Computed values

[MACE-MPA-0+D3(BJ) (machine-learned potential)] ZnAl2HfN4 (Pm): ΔEf = -1.23 eV/atom
[LDA] CoGeOS (P4/nmm) (remark: doubtful: it includes the strain energy of another functional's geometry): ΔEf = -0.69 eV/atom
[HSE06] Zr2Ta3NbN2 (P4mm) (remark: doubtful: it includes the strain energy of another functional's geometry): ΔEf = -0.92 eV/atom
[PET-OMat-S (machine-learned potential)] Nb3Mo2Cu (P4/mmm): ΔEf = -0.01 eV/atom